Calculated properties

| crystal | symmetry | case | functional | remark | result |
|---|---|---|---|---|---|
| an extra Ti atom in amorphous HfSiO4 | - | charge +3, Fermi level at mid-gap, mean over cells' lowest sites | HSE06 on r2SCAN geometries | not checked against measurements; a learned potential made the glass | solution energy relative to an isolated Ti atom -6.89 eV |
| OSG network (SiCOH) of composition Si22C22O33H66 with as many CH3 groups as silicon atoms | - | one Cl2 molecule, most stable location in one simulation box, center-to-nearest-atom distance in undisturbed glass: 1.91 Å, shortest contact: Cl···H 2.68 Å | r2SCAN+rVV10 | not checked against measurements; the glass is a bond-switching model; for the intact gas, which may also react with the glass | solution energy (relative to the free gas, negative if bound) -0.43 eV; zero-point correction to the dissolution energy 0.02 eV |
| Ir atom dissolved interstitially in amorphous CaMgSi2O6 | - | charge state +1, EF at midgap, averaged over the lowest-energy site of each cell | r2SCAN+rVV10 on r2SCAN geometries | not checked against measurements; a learned potential made the glass | solution energy relative to bulk Ir 3.76 eV; solution energy relative to an isolated Ir atom -3.81 eV |
| amorphous Sc2O3 | - | one H2 molecule, at one cell's lowest site, centred 1.95 Å from the nearest atom of the undisturbed glass, closest contact H to O 1.85 Å | PBE0-D3(BJ) on r2SCAN+rVV10 geometries | not checked against measurements; a learned potential made the glass; bonds of the glass change; for the intact gas, which may also react with the glass | solution energy (relative to the free gas, negative if bound) 0.53 eV |
| orthorhombic dinickel silicide | Pnma, #62 | Li-for-Ni substitution (LiNi), lowest-energy inequivalent site, rich limits bounded by the elemental phases or spontaneous vacancy formation, competing compounds not considered | optB86b-vdW on r2SCAN geometries | not checked against measurements | dissolution energy of Li from bulk Li (Ni-rich) 0.36 eV; dissolution energy of Li from bulk Li (Si-rich) -0.44 eV |
| HfB2 | P6/mmm | Ag on B's site, rich limits set by the pure elements or spontaneous vacancies, ignoring other compounds | PBEsol on r2SCAN geometries | not checked against measurements; may not be converged with the cell's size | dissolution energy of Ag from bulk Ag (Hf-rich) 4.25 eV; dissolution energy of Ag from bulk Ag (B-rich) 5.86 eV |
| tetragonal niobium trialuminide | I4/mmm, #139 | Ta-for-Nb substitution (TaNb) | PBEsol on r2SCAN geometries | not checked against measurements | solution energy of Ta relative to bulk Ta and bulk Nb 0.41 eV |
| hexagonal dipalladium silicide | P-62m, #189 | Mn-for-Si substitution (MnSi), lowest-energy inequivalent site, rich limits bounded by the elemental phases or spontaneous vacancy formation, competing compounds not considered | r²SCAN | not checked against measurements | dissolution energy of Mn from bulk Mn (Pd-rich) -1.22 eV; dissolution energy of Mn from bulk Mn (Si-rich) 0.85 eV |
| cubic hafnium mononitride | Fm-3m, #225 | Nb interstitial (Nb(i)) | RPBE on r2SCAN geometries | not checked against measurements | solution energy of Nb relative to bulk Nb 10.61 eV |
| Ir | Fm-3m | Ar trapped at a vacancy, Ar next to 12 Ir, including the vacancy's formation, Ar taken from Ar gas | r2SCAN+rVV10 on rescaled r2SCAN geometries | not checked against measurements | solution energy without ZPE correction 8.46 eV; solution energy with zero-point vibrational energy (ZPVE) evaluated at the r2SCAN level 8.49 eV |
| cubic AlSc | Pm-3m, #221 | S trapped at a vacancy of Sc, S coordinated by 7 Sc and 3 Al, one Al displaced from its site onto the Sc sublattice, vacancy formation energy included, S referenced to S2 gas and removed Sc to elemental Sc | RPBE on rescaled r2SCAN geometries | not checked against measurements | solution energy without ZPE correction -0.14 eV; solution energy with zero-point vibrational energy (ZPVE) evaluated at the r2SCAN level -0.12 eV |
| an extra Be atom in organosilicate glass (SiCOH) with CH2 as a quarter of its bridges | - | charge +1, Fermi level at mid-gap, mean over cells' lowest sites | DD-PBE0 on r2SCAN geometries | not checked against measurements; the glass is a bond-switching model | solution energy relative to an isolated Be atom -1.86 eV |
| hexagonal tantalum mononitride | P-62m, #189 | P trapped at a vacancy of Ta, ground-state Ta site, CN of P = 3 N, including the cost of creating the vacancy, P delivered from PH3 with H2 evolved, Ta to its elemental state | RPBE on rescaled r2SCAN geometries | not checked against measurements | solution energy without ZPE correction 4.07 eV; solution energy with zero-point vibrational energy (ZPVE) evaluated at the r2SCAN level 3.91 eV |
| hexagonal AlTi2C | P6_3/mmc, #194 | Ca-for-Al substitution (CaAl) | RPBE on r2SCAN geometries | not checked against measurements | solution energy of Ca relative to bulk Ca and bulk Al 2.34 eV |
| cubic AlMo3 | Pm-3n, #223 | P interstitial (P(i)), lowest-energy site, P coordinated by 3 Mo and 2 Al, host Mo atoms pushed off their lattice sites, referenced to P2 gas | PBEsol on rescaled r2SCAN geometries | not checked against measurements | solution energy without ZPE correction 3.05 eV; solution energy with zero-point vibrational energy (ZPVE) evaluated at the r2SCAN level 3.10 eV |
| orthorhombic zirconium disilicide | Cmcm, #63 | Cl trapped at a vacancy of Zr, Cl at Zr vacancy, 3 Zr and 7 Si neighbours, host Si displaced off lattice sites, vacancy formation included, Cl from HCl releasing H2, elemental Zr reference | r2SCAN+rVV10 on rescaled r2SCAN geometries | not checked against measurements | solution energy without ZPE correction 6.11 eV; solution energy with zero-point vibrational energy (ZPVE) evaluated at the r2SCAN level 6.09 eV |